At the rev-vdW-DF2 level, the elementary step Si2H6* → SiH3SiH2* + H* on the Si termination of tetragonal MoSi2(112) at 8.1 nm⁻² Cl precoverage (simulation cell of 1.24 nm² in the surface plane) (remark: the layer has a lower arrangement that the search missed; the saddle has no imaginary mode on a rigid slab; the surface itself rearranges; the layer rearranges into a higher form than its reference, and a lower one may exist; may include a further rebuilding of the surface) shows a Si–H distance in the transition state, breaking bond of 1.68 angstrom, a net charge on the adsorbate at the saddle point (Bader partitioning) of 0.02 e and a zero-point energy correction to the forward activation energy of -0.02 eV.